First-principles data

With DFT-LDA, we obtain for NiFeS2 (Fd-3m, cubic) a total magnetic moment per atom of 0.56 Bohr magnetons per atom.
With PET-OMAD-S (machine-learned potential), we obtain for ordered Hf0.4Ti0.6N (Immm, orthorhombic) (under biaxial strain of +3% in the (010) plane) an energy difference ΔE with respect to the unstrained lattice of 31.50 meV per atom and a ⟨σ∥⟩ (tension positive) of 15.11 GPa.
With PET-OMat-S (machine-learned potential), we obtain for HfWN2 (P-6m2) an elastic constant C44 of 171.5 GPa, a ν_VRH of 0.243, a longitudinal sound velocity vl (polycrystalline) of 6.171 km/s, a transverse elastic wave velocity in the polycrystal of 3.595 km/s and a Debye temperature (elastic) of 533.6 K.
Calculations on CuSmYO4 (I4mm, tetragonal) (fixed LaSmCuO4 cell) with DFT (PBE) yield a total magnetic moment per atom of 0.70 Bohr magnetons per atom.
Calculations on rock salt LiH (uniaxially strained by -2% along [111]) with GW (G₀W₀@PBEsol) yield a theoretical E_gap of 4.71 eV.
With DFT-LDA, we obtain for Sb (Pm-3m) (remark: doubtful) a mean density of states in a window of roughly ±0.2 eV centred on EF of 0.520 states/eV per atom.
Calculations on MgZnO2 (P3m1) (P3m1 order with 33% unlike pairs) with SevenNet-l3i5 (machine-learned potential) yield a total energy with respect to the P3m1 configuration with 17% unlike-atom pairs of -2.869 meV per atom.
Calculations on W3CsO9 (P6/mmm, hexagonal) (uniaxially strained by +0.5% along [0001]) with DFT (PBE) yield a mean density of states in a window of roughly ±0.4 eV centred on EF of 0.122 states/eV per atom.
With PET-OMat-S (machine-learned potential), we obtain for ZnS (P3m1, trigonal) (under biaxial strain of -2.4% in the (0001) plane) an energy difference ΔE with respect to the unstrained lattice of 11.16 meV per atom and a ⟨σ∥⟩ (tension positive) of -3.791 GPa.
With DFT (PBEsol), we obtain for Ru4LaCe (F-43m, cubic) a cell parameter a of 7.524 angstrom, a D_calc of 10.65 g/cc and an average nearest-neighbor distance ⟨dNN⟩ of 2.810 angstrom.
Calculations on alpha-quartz GeO2 (P3221) (+1.5% uniaxial strain along [1-100], other dimensions held) with WC yield a CBM effective mass of 0.41 m_e.
Calculations on ordered Zn0.5Cd0.5Ge0.5Si0.5O3 (R3, rhombohedral) with DFT (PBEsol) yield a CBM effective mass of 0.25 m_e.